With r2SCAN meta-GGA, we obtain for SrCu2In5 (C2/m, No. 12) a N(E) within ~0.2 eV of EF of 0.293 states/eV per atom.

Calculations on Pt3Au2 (R-3m, No. 166) with DFT (PBEsol) yield a N(E) within ~0.2 eV of EF of 0.992 states/eV per atom, a VRH shear modulus G of 51.19 GPa, an E_Hill of 143.3 GPa, a C11 of 346.3 GPa, a C12 of 199.2 GPa and a C13 of 186.0 GPa.

Calculations on ScPd4AlGa2 (P4/mmm, No. 123) with HSE06 hybrid DFT yield a N(E) within ~0.2 eV of EF of 0.328 states/eV per atom.

With DFT (PBEsol), we obtain for CoNiCu (I4mm, No. 107) a N(E) within ~0.2 eV of EF of 0.871 states/eV per atom, a mean magnitude of the group velocity on the Fermi surface of 3.247 10⁵ m/s, a spin polarization near the Fermi level of -63.73 %, a VRH shear modulus G of 95.14 GPa, an E_Hill of 247.6 GPa and a C11 of 371.4 GPa.

Calculations on Sc2ZnAl (P4/mmm, No. 123) ((110) biaxial strain, ε = +1%) with WC yield a N(E) within ~0.2 eV of EF of 0.657 states/eV per atom and a mean magnitude of the group velocity on the Fermi surface of 3.402 10⁵ m/s.

Calculations on TiMoSSe3 (P3m1) (+1.6% biaxial strain in the (0001) plane) with DFT-LDA yield a N(E) within ~0.2 eV of EF of 0.377 states/eV per atom, an E(ε) − E(0) of 6.490 meV per atom and a mean in-plane stress σ∥ (positive = tensile) of 3.194 GPa.

With r2SCAN meta-GGA, we obtain for CoSiN2 (P63/mmc, No. 194) (cell parameters taken from CoCN2) a N(E) within ~0.2 eV of EF of 0.591 states/eV per atom.

Calculations on MoNi3 (P63/mmc, No. 194) with WC yield a N(E) within ~0.2 eV of EF of 1.038 states/eV per atom.

With DFT-LDA, we obtain for InAlSe2 (P-1, No. 2) (cell parameters taken from InAlS2) a N(E) within ~0.2 eV of EF of 0.050 states/eV per atom.

Calculations on Co2Sn3 (P-3m1, No. 164) with AM05+SOC yield a N(E) within ~0.2 eV of EF of 0.513 states/eV per atom.

Calculations on WPt2Cu (P4/mmm, No. 123) ((100) biaxial strain, ε = +0.75%) with r2SCAN+SOC yield a N(E) within ~0.2 eV of EF of 0.436 states/eV per atom, a mean magnitude of the group velocity on the Fermi surface of 5.494 10⁵ m/s, an E(ε) − E(0) of 2.302 meV per atom and a mean in-plane stress σ∥ (positive = tensile) of 3.297 GPa.

Calculations on Pt5SiP (P4/mmm, No. 123) with HSEsol yield a N(E) within ~0.2 eV of EF of 0.313 states/eV per atom.